* Ba₃P₄ (Fdd2, orthorhombic), (010) surface, 18.3 Å slab: DFT-r2SCAN surface energy per unit area 0.5 J/m^2
* TaVO5 (Pmn21), (100) surface, 7.5 Å film: PET-OMAD-S (machine-learned potential) surface energy per unit area 0.4 J/m^2
* Cu₅Ni₂ (C2/m, monoclinic), (100) surface, 12.3 Å slab: MEAM (force field) surface energy per unit area 1.4 J/m^2
* Mo₆W (C2/m, monoclinic), (001) surface, 15.7 Å slab: DFT-PBE surface energy per unit area 3.1 J/m^2